Simulation summary

r²SCAN gives a (120)-oriented surface of wurtz-stannite CdCu2SiSe4 (terminated by CuSe over CdSe and Se) a Cu surface-atom displacement along the outward normal, referenced to the slab center of -0.66 Å and a Se surface-atom displacement along the outward normal, referenced to the slab center of -0.01 Å.
r²SCAN gives a (10-11)-oriented surface of Al7Cu2Y2La [No. 166] (terminated by a half layer of La over Al) a La surface-atom displacement along the outward normal, referenced to the slab center of -0.22 Å.
r²SCAN predicts that a (100)-oriented surface of ZnNi2O5 [No. 12] (terminated by Zn over O) has a Zn surface-atom displacement along the outward normal, referenced to the slab center of -0.33 Å.
r²SCAN predicts that a (101)-oriented surface of Nb2La3N6 [No. 139] (terminated by NbN over N) has a Nb surface-atom displacement along the outward normal, referenced to the slab center of -0.14 Å and a N surface-atom displacement along the outward normal, referenced to the slab center of 0.09 Å.
r²SCAN gives the (101) surface of Ho3PON4 [I4/mcm] (ending in half a plane of ON2 over Ho, N, HoP, N, Ho, ON2 and Ho) a N surface-atom displacement along the outward normal, referenced to the slab center of -0.35 Å and an O surface-atom displacement along the outward normal, referenced to the slab center of -0.27 Å.
r²SCAN gives the (10-10) surface of SrZn5 [P6/mmm] (ending in half a plane of SrZn over Zn) a Sr surface-atom displacement along the outward normal, referenced to the slab center of -0.07 Å and a Zn surface-atom displacement along the outward normal, referenced to the slab center of -0.27 Å.
r²SCAN+rVV10 gives a (10-1)-oriented surface of Y2CaSe2S2 [No. 10] (terminated by a half layer of YS2 over Se) a S surface-atom displacement along the outward normal, referenced to the slab center of -0.03 Å and an Y surface-atom displacement along the outward normal, referenced to the slab center of -0.04 Å.
r²SCAN+rVV10 predicts that a (10-14)-oriented surface of ordered BaSe0.5S0.5 [No. 166] (terminated by Ba2SeS over Ba2SeS) has a Ba surface-atom displacement along the outward normal, referenced to the slab center of -0.05 Å, a Se surface-atom displacement along the outward normal, referenced to the slab center of 0.01 Å and a S surface-atom displacement along the outward normal, referenced to the slab center of -0.09 Å.